| compound | space group | method | result |
|---|---|---|---|
| In$_{2}$PtBa$_{3}$ | C2/c, #15 | r2SCAN | electrons per atom (filled shells, In 5p) 2.9; band centre from the Fermi level (filled shells, In 5p) -1.46 eV |
| PuSm$_{3}$Cs$_{3}$S$_{8}$ | R-3m, #166 | r2SCAN+rVV10 | electron mass (in the ab plane) 7.3 m_e |
| FeSb2Se4 | C2/m | r2SCAN+rVV10 | shear modulus 11.4 GPa; Young's modulus 30.5 GPa; Poisson ratio 0.33; density 5.76 g/cm³; hydrostatic bulk modulus 26.9 GPa; universal anisotropy index 17 |
| MnInSn<sub>2</sub>Se<sub>4</sub> | P2/m, No. 10 | r2SCAN+rVV10 | mean Bader basin volume (Mn) 13.6 Å³; mean Bader basin volume (In) 20.1 Å³; mean Bader basin volume (Sn) 23.1 Å³; mean Bader basin volume (Se) 29.1 Å³ |
| ZnCu$_{6}$ | R-3, #148 | r2SCAN | nearest neighbours (Cu–Cu) 2.53 Å; nearest neighbours (Cu–Zn) 2.55 Å |
| AuCaBa | Pbca, #61 | r2SCAN | volume 36.2 Å³ per atom |
| Mg$_{5}$AgS$_{6}$ | C2/m, #12 | r2SCAN | electrons per atom (filled shells, Ag 4d) 9.7; band centre from the Fermi level (filled shells, Ag 4d) -3.65 eV; electrons per atom (filled shells, S 3p) 5.3; band centre from the Fermi level (filled shells, S 3p) -2.49 eV |
| Y2Ni2B2CN | P4mm | r2SCAN | shear modulus 101 GPa; Young's modulus 255 GPa; Poisson ratio 0.26; density 6.09 g/cm³; hydrostatic bulk modulus 178 GPa; universal anisotropy index 0.15 |
| CuScZrS4 | Imma | HSE06 | mean electron effective mass 0.31 electron masses |
| CdBa$_{2}$PoO$_{6}$ | Fm-3m, #225 | r2SCAN | volume 15.6 Å³ per atom |
| GaZnCu | Pnma, #62 | r2SCAN | nearest neighbours (Cu–Ga) 2.45 Å; nearest neighbours (Cu–Zn) 2.49 Å |
| AlGaScLa | F-43m, #216 | r2SCAN | volume 23.1 Å³ per atom |